DFT results

crystal; space group; system; method; H⁺ interstitial formation energy at the valence band edge with respect to gas-phase H2 (HSE06 hybrid functional) [eV]
NaInMo2O8; I-4; H interstitial; the study of a defect in HSE06 (with r²SCAN+rVV10's lattice and size correction); -2.28
NaSrCaInO4; P2/c; interstitial H; the study of a defect in HSE06 (with r²SCAN's lattice and size correction); -1.75